Calculated properties

HSE06 gives a (010)-oriented Au1 Pb4 Rb3 surface (Pmmn) (terminated by half a layer of Rb over Pb, from the bulk band edges) (remark: The ionisation energy lies outside the usual range, so it may be wrong) an electron affinity (EA) of 0.96 eV.
r2SCAN predicts that a (102)-oriented Ca1 F1 Sb1 Zn1 surface (P4/nmm) (terminated by ZnF over Sb) has a displacement of surface zinc atoms away from the middle of the slab of -0.27 Å and a displacement of surface fluorine atoms away from the middle of the slab of -0.21 Å.